With DFT-r2SCAN, we obtain for the (100) surface of LaRhGe3 in I4mm (4.4 Å film) a γ_surf of 1.1 J/m^2.

Calculations on a Ti_W center (next to 2 Ge and 8 Si) in W2MoGe2Si4 in Fmm2 (1 in 6) with DFT-PBEsol yield a substitution energy E_sub of -0.6 eV.

With DFT (LDA), we obtain for a two-dimensional crystal of CdSnI3Br in Cm (1 layer) (remark: doubtful) an ionisation energy of 6.1 eV.

With DFT-PBEsol, we obtain for BaNi2As2(001) in C2/m (3.9 Å film) a DOS near EF (about ±0.2 eV) of 0.478 states/eV per atom.

With PBE+D3(BJ), we obtain for MgCdI4 in C2/m a Voigt–Reuss–Hill shear modulus of 9.57 GPa, a Hill Young's modulus EH of 24.30 GPa and a Poisson's ratio νH in the Hill approximation of 0.270.

With PET-OMAD-S+D3(BJ) (machine-learned potential), we obtain for Ag substituting for Mg (site 1 of 3) in Mg3PAs in Pm (1 in 18) a substitution energy E_sub of 1.5 eV.

With DFT-PBEsol, we obtain for the (001) surface of Cu in Fm-3m (19.6 Å film) a DOS near EF (about ±0.2 eV) of 0.326 states/eV per atom.

Calculations on a neutral Se interstitial in WMoS2Se2 in P3m1 (24-atom cell) with PBE+D3(BJ) yield a maximum change in position of a host atom of 1.764 Å.

With DFT-HSE06, we obtain for Sc2GaAlO6 in R3 a computed band gap Eg of 6.2 eV.

With DFT (LDA), we obtain for PbSiGe2(100) in Pmn21 (4.2 Å film) (remark: doubtful: it includes the strain energy of another functional's geometry) a γ_surf of 0.6 J/m^2.

With optB86b-vdW, we obtain for tetragonal CsO2(100) in I4/mmm (4.5 Å film) a WF of 3.7 eV.

Calculations on the (010) surface of Sn3SeTe2 in C2/m (19.7 Å film) with DFT-r2SCAN yield a WF of 4.2 eV.

Calculations on a P_Se center (site 2 of 4) in Al2Se3 in R3 (1 in 24) with SevenNet-0 (machine-learned potential) yield a substitution energy E_sub of 0.7 eV.

With r2SCAN+rVV10, we obtain for a two-dimensional crystal of YCl in R-3m (2 layers) a WF of 4.7 eV.

Calculations on the (100) surface of Cd4ZnTe5 in Imm2 (6.9 Å film) with DFT (LDA) yield an ionisation energy of 5.4 eV.

Calculations on L12 TiZn3 in Pm-3m with DFT-PBE yield a DOS near EF (about ±0.2 eV) of 0.767 states/eV per atom and an average electron speed at the Fermi level of 3.654 10⁵ m/s.